According to PET-OMAD-S (machine-learned potential), C1 Si5 (No. 10) has a volume of 16.3 Å³ per atom.
According to r²SCAN, Co7 Cu1 Mo1 Ta3 (No. 156) (remark: doubtful: it includes the strain energy of another functional's geometry) has an energy of formation of -0.03 eV per atom.
According to r²SCAN, Al5 Ni4 Ta1 (No. 123) has an energy of formation of -0.62 eV per atom.
At the HSE06 level, Mg1 O16 P4 Sn2 Zn1 (No. 12) (ε_biax = +3% in the (001) plane) shows a calculated band gap of 4.54 eV.
According to LDA+SOC, Re1 Se4 W1 (No. 164) (at p = 6 GPa) has a density of states within about 0.4 eV of the Fermi level of 0.465 states/eV per atom.
At the mBEEF level, Ca2 O8 Sn1 Ti2 (No. 12) (remark: doubtful: it includes the strain energy of another functional's geometry) shows an energy of formation of -3.07 eV per atom.
According to HSE06+D3(BJ), C23H12F3NO6S4 (No. 2) (at p = 2 GPa) (remark: doubtful: the cell isn't fully relaxed) has a mean electron mass of 4.10 electron masses.
At the optB88-vdW level, ZnGaAlS4 (I-4) (at 0.5 GPa) shows a mean electron mass of 0.26 electron masses.